MgAl2Si2 [P-3m1], (11-20) surface, 8.1 Å film by LDA (remark: doubtful: it includes the strain energy of another functional's geometry) => surface energy σ 1.04 J m-2
W2MoSi6 (001) surface [C222, #21], thickness t = 6.6 Å by SCAN (remark: doubtful: it includes the strain energy of another functional's geometry) => surface energy σ 2.29 J m-2